| crystal | space group | functional | optical dielectric constant (real part, 633 nm) | imaginary part of the dielectric constant at a wavelength of 633 nm |
|---|---|---|---|---|
| Y2IrZn | No. 11 | DFT (r2SCAN) | -3.1 | 14 |
| InSn4 | No. 65 | DFT (r2SCAN) | -38 | 31 |